Simulation summary

Within PBEsol, random substitution of tungsten by silicon in cubic W in Im3̄m (12.0 per 100 lattice sites) is found to have a typical nearest-neighbor distance d(Si–Si) of 3.03 Å, a typical shortest Si–W distance for each Si atom of 2.66 Å and a typical nearest-neighbor distance d(W–W) of 2.68 Å.

Within PBEsol, randomly placed Si vacancies in NiSi in Pnma (12.0 per 100 lattice sites, or 24% of the Si sites) (remark: the lattice partly rebuilt itself on relaxing; a cell changed shape, which a film might not allow) is found to have a typical nearest-neighbor distance d(Si–Si) of 2.57 Å, a typical shortest Si–Ni distance for each Si atom of 2.26 Å and a typical nearest-neighbor distance d(Ni–Ni) of 2.49 Å.